{"compound": "amorphous InGaZnO4 surface at a coverage of 6.9 OH per nm²", "system": "surface O atom (bonded to H, Zn and Ga; donating an H bond to Br; 0.5 Å below the adsorbate-free surface's top heavy atom) beside reacted HBr (split into Br (on Ga) and H (on O)), at a coverage of 0.86/nm²", "method": "PBEsol ΔSCF on r²SCAN+rVV10 geometries", "remark": "its lab check passed, but had no case like this; one small patch, and a learned potential made the glass; the surface is metastable, as it has a lower form; other products may be lower", "O 1s binding energy (referenced to the vacuum level of the adsorbate-free surface, calibrated to one measured line) [eV]": 536.54, "ΔE_B(O 1s) relative to the substrate line [eV]": 1.90}
{"compound": "scandium nickel silicide (Sc3Ni2Si3)", "space_group": "Cmcm, #63", "system": "r2SCAN-relaxed structure, a < b < c", "method": "HSE", "ballistic conductance per unit area across the (001) plane [×10¹⁵ S/m²]": 0.190, "ballistic conductance per unit area across the (100) plane [×10¹⁵ S/m²]": 0.295, "ballistic conductance per unit area across the (010) plane [×10¹⁵ S/m²]": 0.288, "ballistic conductance per unit area across the (110) plane [×10¹⁵ S/m²]": 0.294, "ballistic conductance per unit area across the (101) plane [×10¹⁵ S/m²]": 0.286, "ballistic conductance per unit area across the (011) plane [×10¹⁵ S/m²]": 0.255}
{"compound": "amorphous In-Ga-Zn oxide (In:Ga:Zn = 1:2:1)", "system": "Zn atom (bonded to 4 O; 3.94 Å from the defect) at an O vacancy holding one H (charge -1; as H on metal; the missing O was bonded to 3 Ga; nearest metals In at 1.6 Å, Zn at 1.7 Å, In at 2.6 Å, Ga at 2.7 Å and Zn at 3.9 Å)", "method": "r²SCAN", "remark": "such values missed their lab check; a learned potential made the glass; metals trap two of the electrons, and in HSE06 such forms are almost never as stable as charge +1; the sign means little, as η is near 1", "⁶⁷Zn C_Q [MHz]": -23.5, "η (EFG)": 0.90}
{"compound": "HCl* + * → Cl* + H* on Si-terminated Mo3Si(110), with * a surface site", "method": "optB88-vdW//rev-vdW-DF2", "remark": "the same calculation in rev-vdW-DF2 missed its lab check; the saddle is mainly another motion than the bond's breaking", "activation barrier relative to the adsorbed reactant [eV]": 0.05, "TS energy vs. gas-phase reactant [eV]": -0.25}
{"compound": "amorphous phase of In-Ga-Zn-O with 2:1:3 cation stoichiometry", "system": "O atom (bonded to 1 In and 2 Zn; 2.87 Å from the defect) at an O vacancy holding two H (charge +2; as one H on metal and a hydroxyl; the missing O was bonded to 1 In and 2 Zn; nearest metals Zn at 1.9 Å, In at 2.2 Å, Zn at 2.4 Å, In at 3.1 Å and Zn at 3.6 Å)", "method": "r²SCAN", "remark": "not checked against measurements; a learned potential made the glass; without the cell's charged background, about 0.2 eV higher per unit of positive charge; with the core hole its sign may differ", "initial-state O 1s binding energy relative to the average for oxygen in the defect-free film [eV]": 0.07, "O 1s BE shift (initial state only, same atom, defective minus pristine) [eV]": 0.56}
{"compound": "reaction Al(N(CH3)2)2(Cp)* → Al(N(CH3)2)2* + (Cp)* on Al-terminated Al3Ta(110)", "method": "r²SCAN+rVV10//rev-vdW-DF2", "remark": "the same calculation in rev-vdW-DF2 missed its lab check; the barrier may be too low, as DFT didn't follow the whole path", "activation barrier relative to the adsorbed reactant [eV]": 1.22, "TS energy vs. gas-phase reactant [eV]": -2.01}
{"compound": "amorphous phase of In-Ga-Zn-O with 1:1:2 cation stoichiometry", "system": "Ga atom (bonded to 4 O; 2.59 Å from the defect) at interstitial H (charge -1; as a hydroxyl; nearest metals Zn at 2.6 Å, Zn at 2.6 Å, Ga at 2.6 Å, Ga at 2.6 Å and In at 2.9 Å)", "method": "r²SCAN", "remark": "not checked against measurements; a learned potential made the glass; metals trap two of the electrons, and in HSE06 such forms are almost never as stable as charge +1; includes a lasting rearrangement of the glass; without the cell's charged background, about 0.2 eV higher per unit of positive charge; with the core hole its sign may differ", "initial-state Ga 1s binding energy relative to the average for gallium in the defect-free film [eV]": 0.35, "Ga 1s BE shift (initial state only, same atom, defective minus pristine) [eV]": -0.23}
{"compound": "chromium atom replacing molybdenum in a free-standing 2H-MoSe2 monolayer", "method": "rev-vdW-DF2", "remark": "its spin or shape changed in this method; not checked against measurements", "formation energy for q = 0, chemical potentials from bcc Cr and bcc Mo [eV]": 0.72}